Computed values

PBE gives Ti12In2GaSn (P-6m2) (remark: doubtful: it includes the strain energy of another functional's geometry) an energy of mixing ΔE_mix (reference states: Ti₆InGa and Ti₆InSn, both in space group P6̄m2) of -1.093 meV atom⁻¹.